Zr₃Zn₂ (space group P4₂/mnm) | DFT (r2SCAN) | maximum ρλ over the transport axes: 28.0 ×10⁻¹⁶ Ω m² | transport spin polarisation: -5 %
GeP4 (space group P21/c) | DFT (r2SCAN) | reflectivity for light of wavelength 450 nm: 46 % | reflectivity for light of wavelength 550 nm: 49 % | reflectivity for light of wavelength 633 nm: 50 % | reflectivity for light of wavelength 650 nm: 49 %
TiNbCP (space group P6₃mc) | DFT (r2SCAN) | N(E_F): 0.20 per eV per atom
Sc₃NiRu₂In₃ (space group P6̄2m) | DFT (r2SCAN) | real part of the dielectric function at 633 nm: 0.48 | imaginary permittivity ε″ at 633 nm: 17
BaAg4Al6 (space group P-6m2) | DFT (r2SCAN) | mean Bader effective charge Q_B of Ba: 1.18 e | mean Bader effective charge Q_B of Ag: -1.64 e | mean Bader effective charge Q_B of Al: 0.89 e
Ca(AsF₃)(AsF₆)₂ (space group P2₁2₁2₁) | DFT (r2SCAN) | electron effective mass: 3.10 m0
RaBAsO₅ (space group P3₁21) | DFT (r2SCAN) | energy offset between the first and second valence bands: 0.41 eV
C₁₈H₄₂B₂₀ (space group P1̄) | r²SCAN+rVV10 | mean Bader atomic volume of carbon: 10.0 Å³ | mean Bader atomic volume of hydrogen: 9.0 Å³ | mean Bader atomic volume of boron: 5.6 Å³
NaCdScF₆ (space group P4₂nm) | DFT (r2SCAN) | convex hull distance ΔE_hull: 20 meV per atom | cohesive energy: 4.66 eV/atom | ρ: 3.83 g/cc
Mg3Rh2 (space group I4/mmm) | DFT (r2SCAN) | CIELAB lightness L*: 78 | CIELAB a*: 1 | b* value: 3 | colour coordinate C* (CIELAB): 3
CuNbN₂ (space group R3̄m) | DFT (r2SCAN) | density-of-states mass of conduction electrons: 0.92 m0 | N_C (300 K): 2.2e+19 per cm³ | splitting between the lowest and second-lowest conduction bands: 2.17 eV | effective hole mass: 0.32 m0 | hole DOS effective mass: 0.51 m0 | valence-band effective DOS at room temperature: 9.2e+18 per cm³
Pd(NO₃)₂·2H₂O (space group P2₁/c) | r²SCAN+rVV10 | shortest H–O bond length: 0.98 Å | shortest N–O bond length: 1.21 Å | shortest Pd–O bond length: 2.00 Å